{"compound": "tetragonal Co2HfSi2", "space_group": "#139", "system": "Mn_Co center, 1 out of 10", "method": "HSE03", "density of states within about 0.4 eV of the Fermi level [states/eV per atom]": 0.322}
{"compound": "FeIr2", "space_group": "C2/c", "system": "neutral C interstitial, 48-atom cell, Fe-rich", "method": "r2SCAN+rVV10", "remark": "doubtful: it includes the strain energy of another functional's geometry", "defect formation energy [eV]": 1.85}
{"compound": "W3ReS2Se6", "space_group": "Pm", "system": "neutral Se vacancy (site 1 of 6), 24-atom cell", "method": "rVV10", "remark": "doubtful: the cells may differ in a second way, such as a distortion that only some of them made, so their differences needn't come from the stated change", "density of states within about 0.4 eV of the Fermi level [states/eV per atom]": 0.296}
{"compound": "monoclinic Rb2PbSnGeSe4", "space_group": "#8", "method": "HSE", "energy of formation [eV/atom]": -0.73}
{"compound": "cubic TiRhCu4", "space_group": "#216", "method": "GGA-PBEsol", "density of states within about 0.4 eV of the Fermi level [states/eV per atom]": 0.633}
{"compound": "wolframite-type ZnMoO4(001) surface", "system": "film thickness 7.3 Å", "method": "MACE-MPA-0 (machine-learned potential)", "surface energy [J/m2]": 0.68}
{"compound": "tetragonal Ti12PtIn3", "space_group": "#123", "system": "neutral V_Ti center (site 1 of 5), 32 atoms/cell", "method": "r²SCAN", "mean outward shift of the defect site's first shell of neighbours [Å]": -0.089, "largest shift of a host atom [Å]": 0.221}
{"compound": "monoclinic Sn2Te5(010) surface", "space_group": "#12", "system": "film thickness 10.7 Å", "method": "r²SCAN", "mean distance to the nearest neighbour [Å]": 2.860, "distance between the film's outermost nuclei [Å]": 8.883, "shortest distance between two atoms [Å]": 2.804}